Ni3Se2(10-11) (R32)/MoO3(100) (Pnma) interface
functional: r2SCAN+rVV10 with HSE06 band edges
remark: this method failed a lab check: a barrier's change between two metals on one substrate
electron Schottky barrier: 0.263 eV
hole Schottky barrier: 2.94 eV

ZrTiSi in Fmmm
functional: r2SCAN meta-GGA
formation energy: -0.72 eV atom⁻¹

F-43m GaAs(100) on I4/mmm Ba2SnO4(001)
functional: r2SCAN+rVV10
ideal work of separation (W_sep): 1.01 J m-2
shortest interatomic distance across the interface: 1.91 Å
potential step due to the interface dipole: 3.05 eV

MgBr2(0001) (P-3m1) grown on CdTe(110) (F-43m)
functional: r2SCAN+rVV10
ideal work of separation (W_sep): 0.133 J m-2
shortest interatomic distance across the interface: 3.70 Å
potential step due to the interface dipole: -0.0805 eV

PdSi(101) (Pnma) grown on TiSi2(001) (Fddd), lattice match 2
functional: r2SCAN+rVV10
ideal work of separation (W_sep): 3.09 J m-2
shortest interatomic distance across the interface: 2.33 Å
contact potential difference Φ(PdSi) − Φ(TiSi2): 1.23 eV

Pd7Se4(100) (P21212)/AlGaN2(100) (Pmc21) [wurtzite (11-20)] interface
functional: r2SCAN+rVV10 with HSE06 band edges
remark: this method failed a lab check: a barrier's change between two metals on one substrate
electron Schottky barrier: 2.37 eV
hole Schottky barrier: 2.02 eV

ZnS(110) (F-43m) deposited on HfO2(010) (Pbca)
functional: r2SCAN+rVV10 with HSE06 band edges
valence band offset ΔEv (positive if lower in HfO2): 2.19 eV
conduction band offset ΔEc (positive if lower in HfO2): -0.411 eV

NaI(110) (Fm-3m) deposited on PbSb2O6(10-11) (P-31m)
functional: r2SCAN+rVV10 with HSE06 band edges
valence band offset ΔEv (positive if lower in PbSb2O6): 0.707 eV
conduction band offset ΔEc (positive if lower in PbSb2O6): 1.96 eV